Simulation summary

Task: estimate the HSE06 hybrid DFT result for tetragonal lanthanum tin carbide La3SnC2 in I4/mmm.
Answer: density of states within about 0.2 eV of the Fermi energy 0.212 states/eV per atom

Q: What does BLYP give for cubic Ti-Ta-Fe-Ni compound TiTaFeNi in F-43m?
A: The density of states within about 0.2 eV of the Fermi energy is 1.115 states/eV per atom, the ⟨vF⟩ is 3.043 10⁵ m/s, the spin polarization ratio near the Fermi energy is 13.29 % and the largest atomic spin magnetic moment is 0.776 Bohr magnetons.

Q: What does r2SCAN+SOC give for BaIn6Al2 in P4/mmm (remark: doubtful)?
A: The density of states within about 0.2 eV of the Fermi energy is 0.550 states/eV per atom.

Q: What does MVS give for hexagonal iron sulfide FeS in P63/mmc?
A: The density of states within about 0.2 eV of the Fermi energy is 1.070 states/eV per atom and the ⟨vF⟩ is 2.437 10⁵ m/s.

Q: What does r2SCAN meta-GGA give for orthorhombic scandium bismuth selenide Sc5BiSe4 in Immm ((001) in-plane biaxial strain of -1%)?
A: The density of states within about 0.2 eV of the Fermi energy is 0.560 states/eV per atom, the E_strained − E_unstrained is 1.972 meV atom⁻¹ and the average in-plane stress (tensile positive) is -1.520 GPa.

Q: What does DFT (PBEsol) give for NiFe in P42/mmc (started as Pmmm)?
A: The density of states within about 0.2 eV of the Fermi energy is 0.754 states/eV per atom, the spin polarization ratio near the Fermi energy is -42.04 %, the largest atomic spin magnetic moment is 2.644 Bohr magnetons and the ΔE (vs. P42/mmc phase) is 0.31 meV atom⁻¹.
When Fe0.5Ni0.5 (alloy, Fm-3m) is measured, the ordered moment is 2.6 μB (for Fe, neutron diffraction and magnetometry).

Task: estimate the DFT-LDA result for IrAgZnGa in F-43m.
Answer: density of states within about 0.2 eV of the Fermi energy 0.376 states/eV per atom, ⟨vF⟩ 8.220 10⁵ m/s, Voigt–Reuss–Hill shear modulus 43.99 GPa, polycrystalline Young's modulus (Hill) 122.9 GPa, C11 212.9 GPa and C12 191.2 GPa

Q: What does LDA (VWN) give for RuO2 in P42/mnm (+2.25% shear strain between [100] and [001])?
A: The density of states within about 0.2 eV of the Fermi energy is 0.596 states/eV per atom.

Q: What does rVV10 give for rhombohedral palladium selenide Pd2Se3 in R-3m?
A: The density of states within about 0.2 eV of the Fermi energy is 0.578 states/eV per atom.

Q: What does DFT-LDA give for orthorhombic tantalum niobium boride Ta2NbB4 in Immm?
A: The density of states within about 0.2 eV of the Fermi energy is 0.274 states/eV per atom.

Q: What does OFR2 give for monoclinic SnSbSe2 in P21/m?
A: The density of states within about 0.2 eV of the Fermi energy is 0.171 states/eV per atom.

Task: estimate the SOGGA11 result for orthorhombic Hf3NbCN2 in Imm2 (uniaxial strain ε = +1% along [001]).
Answer: density of states within about 0.2 eV of the Fermi energy 0.413 states/eV per atom, E_strained − E_unstrained 1.351 meV atom⁻¹ and axial stress under uniaxial loading (tensile positive) 3.615 GPa

Task: estimate the HSE12 result for LuZrN2 in P4/mmm.
Answer: density of states within about 0.2 eV of the Fermi energy 0.153 states/eV per atom and ⟨vF⟩ 12.14 10⁵ m/s

Q: What does r2SCAN meta-GGA give for tetragonal Cr-Rh compound CrRh4 in I4/m ((001) in-plane biaxial strain of -3%)?
A: The density of states within about 0.2 eV of the Fermi energy is 0.910 states/eV per atom, the spin polarization ratio near the Fermi energy is 29.65 %, the largest atomic spin magnetic moment is 2.777 Bohr magnetons, the E_strained − E_unstrained is 32.49 meV atom⁻¹ and the average in-plane stress (tensile positive) is -13.05 GPa.

Task: estimate the DFT (PBEsol) result for hexagonal W-Pt compound WPt5 in P-62m.
Answer: density of states within about 0.2 eV of the Fermi energy 1.060 states/eV per atom

Q: What does MGGAC give for cubic BSe in F-43m?
A: The density of states within about 0.2 eV of the Fermi energy is 0.769 states/eV per atom and the ⟨vF⟩ is 6.810 10⁵ m/s.

Q: What does WC give for tetragonal Au-Cd compound AuCd4 in I4/m (lattice fixed to that of AuAg4)?
A: The density of states within about 0.2 eV of the Fermi energy is 0.283 states/eV per atom.

Q: What does DFT (PBEsol) give for Ga3BNAs3 in Cm?
A: The density of states within about 0.2 eV of the Fermi energy is 0.113 states/eV per atom.

Task: estimate the DFT (PBEsol) result for CaScTl6 in P4/mmm.
Answer: density of states within about 0.2 eV of the Fermi energy 0.647 states/eV per atom

Q: What does SCAN+rVV10 give for rhombohedral Co-Pt-Al compound Co3Pt2Al3 in R-3m?
A: The density of states within about 0.2 eV of the Fermi energy is 0.500 states/eV per atom, the spin polarization ratio near the Fermi energy is -39.56 % and the largest atomic spin magnetic moment is 1.936 Bohr magnetons.

Task: estimate the r2SCAN meta-GGA result for Hf2Si in I4/mcm (-1.5% uniaxial strain along [100]).
Answer: density of states within about 0.2 eV of the Fermi energy 0.364 states/eV per atom, E_strained − E_unstrained 3.231 meV atom⁻¹ and axial stress under uniaxial loading (tensile positive) -3.658 GPa

Task: estimate the HSE06 hybrid DFT result for tetragonal Au-Al compound Au5Al in P4/mmm ((001) in-plane biaxial strain of +0.8%) (remark: doubtful: it relaxed to a cell whose proportions differ from the given one's by over 8%).
Answer: density of states within about 0.2 eV of the Fermi energy 0.235 states/eV per atom, E_strained − E_unstrained 0.423 meV atom⁻¹ and average in-plane stress (tensile positive) 0.689 GPa

Task: estimate the r2SCAN meta-GGA result for cubic W-Pt compound WPt3 in Pm-3n.
Answer: density of states within about 0.2 eV of the Fermi energy 0.310 states/eV per atom

Q: What does optB88-vdW give for cubic strontium carbide SrC6 in Pm-3m (lattice fixed to that of SrB6)?
A: The density of states within about 0.2 eV of the Fermi energy is 0.430 states/eV per atom.